zinc-blende GaP (F-43m), Ga interstitial, charge 0, spin 1/2, about Cs symmetry, nucleus: P with 5 Ga at 2.37 to 2.62 Å, 2.43 Å from the atom with the most spin, mean of 2 alike; HSE06 hybrid DFT (remark: this charge is never the stable one; the state is in doubt; the isotropic part lacks core polarization); smallest-magnitude principal value of the ³¹P hyperfine tensor: 172 MHz; intermediate-magnitude principal value of the ³¹P hyperfine tensor: 174 MHz; largest-magnitude principal value of the ³¹P hyperfine tensor: 197 MHz
wurtzite GaN (P63mc), P on N's site next to interstitial F, charge 0, spin 1/2, about Cs symmetry, nucleus: P with 1 F at 2.07 Å and 4 Ga at 2.25 to 2.35 Å, part of the defect and with the most spin; HSE06 hybrid DFT (remark: this charge is never the stable one; the isotropic part lacks core polarization); smallest-magnitude principal value of the ³¹P hyperfine tensor: 7.32 MHz; intermediate-magnitude principal value of the ³¹P hyperfine tensor: 15.8 MHz; largest-magnitude principal value of the ³¹P hyperfine tensor: 523 MHz